First-principles data

Task: estimate the revTPSS result for Pd.
Answer: bulk elastic modulus 208 GPa
Experimentally, it has a bulk modulus of 180.8 GPa (fcc).

Task: estimate the PET-OMat-S (machine-learned potential) result for Au4InBi [R3].
Answer: enthalpy of formation -0.08 eV/atom

Task: estimate the PBEsol result for SrCoCO2 [P4/mmm].
Answer: enthalpy of formation -0.70 eV/atom

Q: What does bond-order (force field) give for Cd3ZnTe4 [Cm] (-3% biaxial strain in the (001) plane)?
A: The E(ε) − E(0) is 12.12 meV/atom and the average in-plane stress (tensile positive) is -2.019 GPa.

Q: What does PET-OMat-S+D3(BJ) (machine-learned potential) give for Cd2ZnSeTe2 [P3m1, No. 156]?
A: The C44 is 12.08 GPa, the Poisson's ratio from the Hill-averaged bulk and shear moduli is 0.348, the longitudinal sound speed in the polycrystalline material is 3.375 km s⁻¹, the v_t (polycrystal) is 1.629 km s⁻¹ and the θ_D from the mean sound velocity is 174.7 K.

Q: What does HSE06@PBE give for Hf3ZrO8 [P-4m2]?
A: The calculated VBM–CBM gap is 6.43 eV.

Q: What does PBE give for LiFeO2 [R3m, No. 160] (remark: not the ground state)?
A: The average v_F is 1.341 10⁵ m/s and the spin polarisation of the electronic states near the Fermi level is 12.90 %.

Task: estimate the PBEsol result for InGaP2 [Cm, No. 8] (-0.5% (001) biaxial strain).
Answer: volume per atom 22.5 Å^3/atom